DFT results

1. AuBa4SbI2 (space group P2/m): r²SCAN+rVV10 formation energy per atom -1.39 eV atom⁻¹
2. tetraindium tritelluride (In4Te3) (space group Pnnm), hole carriers: HSE06 + SOC max. power factor/τ (Seebeck magnitude ≥ 100 μV/K, T = 600 K) 8.9 ×10¹⁰ W/(m K² s)
3. BiAu2Pd6 (space group C2/m), Au-197 Mossbauer data: r²SCAN Au quadrupole splitting -0.79 mm/s, EFG V_zz (Au) -6.97 ×10²¹ V/m², electric field gradient asymmetry η at the gold nucleus 0.67
4. Cu4AgF7 (space group Imm2): r²SCAN Ag RMS displacement per axis at 298 K 0.173 angstrom, Cu RMS displacement per axis at 298 K 0.115 angstrom, F RMS displacement per axis at 298 K 0.145 angstrom
5. Pt2MnSc (space group Pmmm): r²SCAN + SOC Sc orbital moment for magnetization along the c axis -0.013 Bohr magnetons, Mn orbital moment for magnetization along the c axis 0.001 Bohr magnetons, orbital moment μ_L of Sc for b-axis magnetisation -0.010 Bohr magnetons, orbital moment μ_L of Mn for b-axis magnetisation 0.015 Bohr magnetons
6. PdCuS4 (space group P-1): HSE computed E_gap 0.00 eV
7. CoNiCuGa (space group F-43m): r²SCAN + SOC magnetocrystalline anisotropy coefficient 0.093 MJ/m³, magnetocrystalline anisotropy (MCA) 0.027 meV per magnetic atom
8. zirconium diphosphide (ZrP2) (space group Pnma), hole carriers: HSE06 + SOC thermoelectric power (TEP) at 900 K with doping of 1e+20 per cubic centimetre -6 μV/K, thermoelectric power (TEP) at 900 K with doping of 1e+21 per cubic centimetre 3 μV/K
9. CsLaZnTe3 (space group Cmcm): HSE06 + SOC undoped conductivity σ divided by scattering time τ at 900 K 1.9e-05 ×10¹⁸ per Ω m s
10. AgCaBa4 (space group P4/mmm): r²SCAN Ba 5d PDOS at E_F (states/eV/Ba atom) 0.60, Ca 3d PDOS at E_F (states/eV/Ca atom) 0.28, Ag 4d PDOS at E_F (states/eV/Ag atom) 0.018
11. Ca3HfZr2N6 (space group C2/m), Nb on Hf's site, in the growth that favours it most: r²SCAN with HSE06 band edges (remark: further charges may be stable) formation energy in the +1 charge state with the Fermi level at the valence band maximum -1.44 eV, formation energy in the 0 charge state with the Fermi level at the valence band maximum -0.03 eV
12. Ca2La2Ir (space group P4/mmm): r²SCAN EFG V_zz (La) -5.47 ×10²¹ V/m², electric field gradient asymmetry η at the lanthanum nucleus 0.68, magnitude of e²qQ/h at the La site 27.3 MHz, highest-frequency La NQR line 5.55 MHz, EFG V_zz (Ir) -36.6 ×10²¹ V/m², electric field gradient asymmetry η at the iridium nucleus 0.00
13. CoFeP (space group P-62m): r²SCAN + SOC Fe orbital moment for magnetization along the c axis 0.006 Bohr magnetons, Co orbital moment for magnetization along the c axis 0.039 Bohr magnetons, orbital magnetic moment of iron with spins along the a axis 0.018 Bohr magnetons
14. amorphous Sb16Si10S66.6Te7.4: HSE (remark: a learned potential made the glass; the network and its density may be an artifact of the potential) computed band gap (tail states excluded) 2.503 eV
15. α-copper(II) pyrophosphate, 300 K: r²SCAN Λ_median of heat-carrying phonons 9.9 nm, median lifetime of the phonons responsible for heat conduction 3.7 ps
16. RuFeP (space group P4/nmm): r²SCAN spin-wave velocity v_sw (maximum) 21 km/s
17. bismuth iodide (BiI3) (space group P-31m): r²SCAN+rVV10 Bi RMS displacement per axis at 298 K 0.149 angstrom, I RMS displacement per axis at 298 K 0.166 angstrom
18. skutterudite iridium triantimonide, 600 K: r²SCAN phonon frequency below which 50% of the heat is carried for a grain size of 100 nm 58 cm-1, phonon frequency below which 90% of the heat is carried for a grain size of 100 nm 133 cm-1
19. Sr3GeO5 (space group P4/ncc), Ge self-interstitial (Ge(i)), at the allowed chemical potentials that minimize its formation energy: r²SCAN with HSE06 band edges (remark: further charges may be stable) formation energy in the +3 charge state with the Fermi level at the valence band maximum -1.79 eV, formation energy in the +2 charge state with the Fermi level at the valence band maximum -1.03 eV
20. Pt3PdLaB (space group P6/mmm): r²SCAN EFG V_zz (B) -0.31 ×10²¹ V/m², magnitude of e²qQ/h at the B site 0.308 MHz, highest-frequency B NQR line 0.154 MHz
21. WAl6Ca4O16 (space group I-4): r²SCAN (remark: signs depend on the cell's orientation) SHG coefficient d14 0.01 pm/V
22. Au9Ca3Si2 (space group Pnnm): r²SCAN electric field gradient asymmetry η at the silicon nucleus 0.17
23. Sc5IrAl4 (space group P4/mmm): r²SCAN EFG V_zz (Ir) -12.3 ×10²¹ V/m², electric field gradient asymmetry η at the iridium nucleus 0.00, magnitude of e²qQ/h at the Ir site 243 MHz, highest-frequency Ir NQR line 122 MHz
24. InZn6Ag (space group Pmm2): r²SCAN hydrostatic bulk modulus 55.4 GPa, universal elastic anisotropy (A_U) 9.8